PBEsol on rescaled r2SCAN geometries predicts that an unsupported Ø 0.58 nm nanowire with [110] axial orientation, made of cubic AlNb3 [Pm-3n] (modeled as a periodic Al3Nb8 cell of 11 atoms) (remark: not checked against measurements; partly reconstructed from the ideal cut) has an energy per atom relative to the bulk crystal at 0 K (excess atoms referenced to Al metal) of 1.790 eV atom⁻¹ and a 0 K surface excess energy per nominal area with a metallic Al reservoir for off-stoichiometric atoms of 2.39 J/m².
r2SCAN with HSE06 band edges gives an interstitial Ag atom (Ag_i) in tetragonal TiPbO3 [P4mm] (remark: a lower state may be missing; less sure for a partly filled d or f shell; the host's gap is unsure) a trap level Et − Ev (+3/+1) of 0.65 eV and a trap depth Ec − Et (+3/+1) of 2.41 eV.
PBEsol ΔSCF on r2SCAN+rVV10 geometries predicts that a Si atom (in Cl3Si; bonded to 3 Cl, and to Al of the surface) of the adsorbed product of the step Si2Cl6 → SiCl3* + SiCl3* (SiCl3 = trichlorosilyl) on clean (10-10) surface of AlN (adsorbed at an areal density of 1.08/nm²) (remark: its lab check passed, but had no case like this; the product may have lower forms) has a binding energy Eb of the silicon 2p3/2 level with respect to the vacuum level of the surface without adsorbates (calibrated to one measured line) of 107.14 eV.
r2SCAN molecular dynamics predicts that one impact of a neutral 25 eV Ar atom on bare Si(111), with adatoms and rest atoms (2×2) (incident along the normal, on a line that passes 1.28 Å from Si 1.3 Å below the top and 1.35 Å from Si 1.8 Å below the top, slab at 0 K, depths below the host's highest atom, negative above it) (remark: one trajectory, not a mean) has a kinetic energy carried by the projectile 1.2 fs into the trajectory of 25.03 eV, a kinetic energy carried by the projectile 7.1 fs into the trajectory of 24.91 eV, a kinetic energy carried by the projectile 13 fs into the trajectory of 24.21 eV, a kinetic energy carried by the projectile 19.2 fs into the trajectory of 21.71 eV, a kinetic energy carried by the projectile 25.9 fs into the trajectory of 15.08 eV and a kinetic energy carried by the projectile 27.4 fs into the trajectory of 13.40 eV.
r2SCAN-D4//ωB97X-D3(BJ) gives the product complex of the vapor-phase ligand redistribution HfI4 + Al(C2H5)3 → Hf(C2H5)I3 + Al(C2H5)2I (S = 0) (remark: not checked against measurements) a ΔH(298 K) relative to separated reactants of -69.6 kJ/mol.
PBEsol (partly with r2SCAN force constants) + T-matrix predicts that O-site F (F_O) in rhombohedral GaInZnO4 [R3m] (ordered approximation, O position with 1 Ga + 3 Zn in the first coordination shell, net defect charge +1) (remark: not checked against measurements; the defect's scattering is probably a little low; a charged defect's resonance can depend on the cell's size; the real, disordered material conducts heat much less well) has a lowest resonant phonon-scattering frequency, sharp or broad, from the scattering phase shifts of 2.2 THz.
rev-vdW-DF2 gives SiH2Cl2(a) → SiH2Cl(a) + Cl(a) on Si-terminated TaSi2(10-12) predosed to a coverage of 6.5 I atoms/nm² (supercell area of 1.53 nm²) (remark: this method missed its lab check on clean surfaces' barriers; the layer rearranges into a higher form than its reference, and a lower one may exist; the search may have missed a lower arrangement of the layer; it binds differently on the clean surface) a transition-state destabilisation relative to the clean surface, both energies referenced to the gas (positive = less stable) of 2.24 eV.
HSE06 on r2SCAN geometries predicts that a Zn atom (bonded to 3 O; to 4 O without the defect; 2.40 Å from the defect) at an O vacancy (charge 0; the missing O was bonded to 2 Ga and 1 Zn; nearest metals Ga at 1.5 Å, Ga at 1.6 Å, Zn at 2.4 Å, Ga at 3.3 Å and Zn at 3.5 Å) in amorphous 1:3:6 indium-gallium-zinc oxide (remark: such values missed their lab check; a learned potential made the glass) has a C_Q(⁶⁷Zn) of 54.9 MHz.
harmonic transition-state theory on r2SCAN+rVV10//rev-vdW-DF2 predicts that the reaction Ru(CH2CHCH2)2* + O* → Ru(CH2CHCH2)(CH2CHCH)* + OH* on the Ru(0001) surface (remark: the same calculation in rev-vdW-DF2 missed its lab check on barriers; a lower path, on which other bonds change too, may exist; the barrier may be far too high, as the path may not begin at the reactant's lowest pose) has a log10(kf/s⁻¹) at 200 °C, per site at unit coverages of -4.9, a log10(kf/s⁻¹) at 300 °C, per site at unit coverages of -1.7, a log10(kf/s⁻¹) at 400 °C, per site at unit coverages of 0.5 and a common logarithm of the rate constant of the back reaction in s⁻¹ per site, at 300 °C and unit coverages of -0.3.
LDA on r2SCAN+rVV10 geometries predicts that a shorted capacitor of polar (Pca21) ZrO2 (001) on Ti-ended TiN(111) and under Mo(110) (8 cation planes thick, rock-salt TiN and bcc Mo strained to fit the film, abrupt single-domain model, polarization counted from cubic fluorite) (remark: not checked against measurements; a band edge is near the Fermi level in r2SCAN+rVV10, so carriers may spill into the film; electrons in the film probably pin an interface's barrier; such voltages were far off in lab checks, mostly with the wrong sign) has a built-in voltage Vbi (top minus bottom electron barrier, D = 0) of 0.75 V.
RPBE ΔSCF on r2SCAN+rVV10 geometries predicts that a surface Co atom (bonded to 9 Co, and to Hf of the adsorbate; 0.2 Å below the adsorbate-free surface's top heavy atom) beside intact adsorbed HfI4 on clean Co(0001) surface (adsorbed at an areal density of 1.19/nm²) (remark: its lab check passed, but had no case like this; about the mean of a spin-split line) has a ΔEB(Co 2p3/2) relative to the substrate line of 0.07 eV.
HSE06 predicts that interstitial Cr in zinc-blende SiGe [F-43m] (an ordered alloy, charge +1, spin 5/2, about Td symmetry, nucleus: Si with 4 Ge at 2.40 Å, 6.07 Å from the atom with the most spin, mean of 12 alike) (remark: the isotropic part lacks core polarization) has a ²⁹Si HFC Axx (principal value of smallest magnitude) of -0.82 MHz, a median-magnitude eigenvalue of A(²⁹Si) of -0.86 MHz and a largest-magnitude principal component of A(²⁹Si) of -1.21 MHz.
PBEsol gives interstitial N at the coincidence interface of Si-terminated CoSi2(111) with N-terminated wurtzite AlN(000-1) (1.10 nm² of interface per solute atom, surface cell ratio 9:13, relative rotation 13.9°, residual AlN strain 0.7% / 0.7%) (remark: the same calculation in r2SCAN missed its lab check; an idealized interface, with no sites tried inside the AlN; the conductor would break within itself first; includes a transfer of charge that parted faces wouldn't have) a change in Griffith work of interfacial separation per solute atom (Rice-Wang, negative if embrittling), solute on the AlN fracture surface of 0.25 eV.
rev-vdW-DF2 gives the reaction Co(tmeda)Cl2* + SiI3* → Co(tmeda)Cl* + SiClI3* on Co/Si-terminated CoSi2(110) (tmeda: tetramethylethylenediamine) (remark: this method puts whole depositions too far uphill) a reaction energy with each species adsorbed separately of 0.47 eV.
rev-vdW-DF2 with HSE06 band edges predicts that Zn-site Al (Al_Zn) in zinc-blende ZnS (μi = μi(pure element) for every species) (remark: not checked against measurements) has a formation energy with the Fermi level at midgap of -0.62 eV and a preferred defect charge q with the electron chemical potential at mid-gap of 1 e.
RPBE on rescaled rev-vdW-DF2 geometries predicts that inward diffusion of B at the Si-terminated tetragonal WSi2(112) surface (1.2 B atoms/nm², from its most stable site up to 2.15 Å deep to that 2.15 to 4.3 Å deep) (remark: not checked against measurements; a lower route may have been missed; the saddle leads to a state with a displaced host atom) has an overall activation barrier Ea (not ZPE-corrected) of 1.14 eV.
PBEsol gives the band of the symmetric C-H stretch of CH3 bonded to N (4 modes per cell) at the reacting site after the step O-SiMe3* + SiH(NMe2)3 → O-SiH(NMe2)2* + SiMe3(NMe2) (earlier: SiMe3(NMe2) binds at O-H and loses NMe2 as HNMe2) on α-cristobalite SiO2(101) with 4.9 single silanols per nm² (1.6 nm² cell) (remark: not checked against measurements; the product may have lower forms; rough, from few k-points) a sum of the two in-plane components of the infrared intensity per cell of 130 km/mol.
HSE06 predicts that an O vacancy near the interface of SiO2 on the polar faces of Al0.25Ga0.75N (1.4 Å into the amorphous SiO2 from interface 2, the N face, (000-1), of Al0.25Ga0.75N against SiO2, at a site bonded to 2 Si) (remark: one site in one model; this method missed its lab check) has an isotropic Si-29 hyperfine coupling constant of the atom with the largest spin density, charge state +1 of -636.3 MHz.
PBE0-D3(BJ)//ωB97X-D3(BJ) gives gaseous WO2(NEt2)2 (name: bis(diethylamido)dioxotungsten) (remark: not checked against measurements) a vertical ionisation energy (VIE) of 7.88 eV, an adiabatic ionization energy of 7.74 eV, an EA_adiab of 0.46 eV and a vertical detachment energy of the anion of 1.51 eV.
HSE06 on r2SCAN geometries predicts that Li interstitial at the As-core 30° Shockley partial dislocation in cubic GaAs [F-43m] (Burgers vector 1/6⟨112⟩, line along ⟨110⟩, glide plane (111), core structure: glide set, with its core atoms paired along the line, one defect per 16.0 Å of line) (remark: not checked against measurements; includes the potential of a charged line, which depends on the cell) has a core-site defect level (+1/-1) above bulk Ev of 0.43 eV.
PBEsol on HSE06 geometries predicts that P-site Si (Si_P) in zinc-blende InP (charge 0, spin 1/2, about Cs symmetry, nucleus: P with 4 In at 2.55 to 2.57 Å, 4.16 Å from the atom with the most spin) (remark: sensitive to the k-mesh) has a spin-up minus spin-down electron count in the atom's Voronoi cell of 0.023 electrons.
r²SCAN gives an O–N defect pair (O_N–N_O) in sinoite (Si2N2O) (most stable geometry for each charge state) (remark: the supercell may bias an open shell's anisotropy; not checked against measurements) a minimum eigenvalue of the elastic dipole tensor P(q = +1), electron chemical potential at the VBM (positive for a defect that expands the host) of -4.1 eV, a median eigenvalue of Pij for q = +1 and EF = Ev (positive = lattice expansion) of -2.0 eV and a largest principal elastic dipole component, q = +1, Fermi level referenced to and set at the VBM (positive sign for lattice dilation) of 1.7 eV.
HISS gives O-site N (N_O) in cubic MgO [Fm-3m] (net magnetization 0 μB (q = +3), 1 μB (q = +2)) (remark: it has rearranged away from the named sites; a lower electronic state was found; one charge is never the lowest (negative U); such values missed their lab check) a relaxation energy in charge state +3, from the equilibrium geometry of charge state +2 of 2.58 eV and a relaxation energy in charge state +2, from the equilibrium geometry of charge state +3 of 4.94 eV.
HSE06 gives a Si dangling bond (backed by two Si and one Ge, a model of the Pb1 centre) with As in place of the Si near the interface of SiO2 on strained Si0.75Ge0.25(001), lattice-matched in-plane to Si (in the Si0.75Ge0.25, 1.0 Å away from interface 1) (remark: one site in one model) a total spin magnetization in charge state 0 of 0.00 Bohr magnetons, a shortest interatomic distance from the As atom to a bonded neighbour, Si, charge state 0 of 2.358 Å and a q_IAO(As), charge state 0 of -0.21 e.